Computed values

We ran r2SCAN on a Zn atom (bonded to 5 O; 3.47 Å from the defect) at an O vacancy holding two H (charge +2; as one H on metal and a hydroxyl; the missing O was bonded to 2 In and 1 Zn; nearest metals In at 2.1 Å, In at 2.1 Å, Zn at 2.6 Å, Zn at 3.6 Å and Zn at 3.6 Å) in amorphous InGaZnO4 of low density (5.53 g/cm³) (remark: such values missed their lab check; a learned potential made the glass) and found that its C_Q(⁶⁷Zn) is 14.3 MHz and its EFG asymmetry parameter η is 0.76.